[BEEF-vdW] Ga₃B₅N₆Sb₂ (No. 6), under 5 GPa: density of states within about 0.4 eV of the Fermi level = 0.141 states/eV per atom
[r²SCAN] Sr₄Pd₈Bi₃Sb (No. 42), biaxially strained by -1.5% in the (010) plane: density of states within about 0.4 eV of the Fermi level = 0.443 states/eV per atom, energy relative to the unstrained cell = 3.308 meV/atom, mean in-plane stress, positive in tension = -1.476 GPa
[HSE06+D3(BJ)] HfZrTi₂Te₈ (No. 10): density of states within about 0.4 eV of the Fermi level = 0.250 states/eV per atom
[MGGAC] CMn₂ (No. 12), moments aligned ↑↑↓↓: density of states within about 0.4 eV of the Fermi level = 0.514 states/eV per atom, largest spin moment on one atom = 2.564 μB
[LDA] ordered CGe₀.₂₅Si₁.₇₅ (No. 156): density of states within about 0.4 eV of the Fermi level = 0.189 states/eV per atom
[r²SCAN] MnTaMoIr (No. 216) (remark: doubtful): density of states within about 0.4 eV of the Fermi level = 0.626 states/eV per atom, spin polarisation near the Fermi level = 73.80 %, largest spin moment on one atom = 3.627 μB, orbital moment of the most magnetic element = 0.061 μB
[GGA-PBEsol] Re₃Pt₁₂Ni (No. 123): density of states within about 0.4 eV of the Fermi level = 1.239 states/eV per atom, spin polarisation near the Fermi level = -4.11 %, largest spin moment on one atom = 0.455 μB
[GGA-PBEsol] NbSn₂ (No. 70), under 4 GPa: density of states within about 0.4 eV of the Fermi level = 0.514 states/eV per atom
[PBEsol+SOC] CrSn₂O₆ (No. 136), uniaxial strain ∥ [110]: -2.4%: density of states within about 0.4 eV of the Fermi level = 0.248 states/eV per atom, largest spin moment on one atom = 1.994 μB, largest orbital moment on one atom, in size = 0.033 μB
[LDA] WCr2PtN (P4/mmm): density of states within about 0.4 eV of the Fermi level = 1.063 states/eV per atom, largest spin moment on one atom = 1.023 μB
[rMS-RPBEl] NbVReMoB4 (Amm2), +1% biaxial strain in the (100) plane, other dimensions held: density of states within about 0.4 eV of the Fermi level = 0.438 states/eV per atom
[r²SCAN] Pd9AgBi2 (P4/mmm), at 4 GPa: density of states within about 0.4 eV of the Fermi level = 0.586 states/eV per atom
[optB88-vdW] CsRbAg₂Br₆ (No. 123), P4/mmm-type order, 33% pairs of dissimilar atoms: density of states within about 0.4 eV of the Fermi level = 0.302 states/eV per atom
[GGA-PBEsol] LiNi₂ (No. 62), cell parameters taken from MgNi₂: density of states within about 0.4 eV of the Fermi level = 1.293 states/eV per atom, spin polarisation near the Fermi level = -53.19 %, shear modulus (Hill average) = 28.28 GPa, Young's modulus (Hill average) = 71.81 GPa, largest spin moment on one atom = 0.523 μB, Poisson's ratio (Hill average) = 0.270
[HSE] Al13P2 (R-3m): density of states within about 0.4 eV of the Fermi level = 0.315 states/eV per atom
[r²SCAN] Sc9Al3N2 (P-3m1), at 16 GPa (remark: doubtful: the average over energy may be far from the value at the Fermi level itself, and can even change the other way): density of states within about 0.4 eV of the Fermi level = 0.681 states/eV per atom